First-principles data

OH-terminated amorphous SiO₂ (4.1 OH nm⁻²), reaction O-H* + Si(nPr)Cl3 → O-Si(nPr)Cl2* + HCl (Si(nPr)Cl3 = trichloro(propyl)silane), 1.45 nm² cell, gas at 10 Pa by transition-state theory on optB88-vdW//r2SCAN+rVV10 (remark: r2SCAN+rVV10 missed its lab check on sticking probabilities; one patch of a glass that a learned potential made; the slab has a lower form) → Arrhenius activation energy of the reaction from the adsorbed state (250 °C) 1.45 eV, log10 of the rate constant of the reaction from the adsorbed state in s⁻¹ (250 °C) -2.6, log10 of the reverse rate constant in s⁻¹ (250 °C) -3.9, log10 of the reaction probability per collision (250 °C) -10.8